Calculations on triclinic Na6GaAs3(001) surface (P-1, no. 2) with RPBE (remark: on (001), C next to Na, O to As and Na) yield a RPBE dissociative adsorption energy of CO2 (adjacent fragments) of 1.15 eV. Calculations on trigonal AlGeSb(01-11) surface (P-3m1, no. 164) with RPBE (remark: on (01−11), next to Al) yield a RPBE dissociative adsorption energy of CO2 (adjacent fragments) of -1.47 eV. Calculations on the (112) surface of ZrCuGe2 (P4/nmm) with RPBE (remark: on (112), C next to Cu, O to Cu and Zr) yield a RPBE dissociative adsorption energy of CO2 (adjacent fragments) of 0.04 eV. Calculations on cubic ordered In0.75Al0.25Sb(100) surface (P-43m, no. 215) with RPBE (remark: on (100), C nearest to In, O to Al and Sb) yield a RPBE dissociative adsorption energy of CO2 (adjacent fragments) of 0.80 eV. Calculations on monoclinic FeCo6Al3(10-2) surface (P21/m, no. 11) with RPBE (remark: on (10−2), C next to Co, O to Al, Co and Fe) yield a RPBE dissociative adsorption energy of CO2 (adjacent fragments) of -1.31 eV. With RPBE, we obtain for tetragonal calcium nickel nitride(001) surface (P42/mmc, no. 131) (remark: on (001), C next to Ca, N and Ni, O to Ca and Ni) a RPBE dissociative adsorption energy of CO2 (adjacent fragments) of 0.19 eV. With RPBE, we obtain for tetragonal CuHgTe2(103) surface (I-42d, no. 122) (remark: on (103), C next to Cu, O to Cu and Te) a RPBE dissociative adsorption energy of CO2 (adjacent fragments) of 1.96 eV. With RPBE, we obtain for cubic ordered In0.75Ga0.25Sb(110) surface (P-43m, no. 215) (remark: on (110), nearest to In) a RPBE dissociative adsorption energy of CO2 (adjacent fragments) of 1.24 eV. With RPBE, we obtain for orthorhombic ErAsSe(100) surface (Pnma, no. 62) (remark: on (100), C nearest to Se, O to Er and Se) a RPBE dissociative adsorption energy of CO2 (adjacent fragments) of 3.09 eV. Calculations on the (10-10) surface of TlGaS (P31m) with RPBE (remark: on (10−10), C nearest to Tl, O to Ga and Tl) yield a RPBE dissociative adsorption energy of CO2 (adjacent fragments) of 1.03 eV.